DFT results

When a (001) slab of BeGeTe4Tl2 (I-42m) (13.1 Å thick film) is calculated with HSE06 hybrid DFT, the IP is 5.08 eV.

When a (11-20) slab of ordered InP0.5As0.25Sb0.25 (P3m1) (8.6 Å thick film) is calculated with GGA-PBEsol, the IP is 5.05 eV.